Simulation summary

Formula, Symmetry, System, Functional, Result, expt.
MgZnO2, P-4m2, -, revPBE, computed maximum gap around the Fermi energy 2.191 eV; computed energy separation between the highest filled and lowest empty states 2.191 eV, "Mg0.5Zn0.5O (alloy): band gap = 4.5 eV (film, metastable solid solution)"
HfVO4, Cmmm, "(010)-oriented surface, 13.3-Å-thick slab", DFT-PBE, DOS within ~0.2 eV of EF 0.436 states/eV per atom; highest spin moment of any atom 1.132 μ_B, -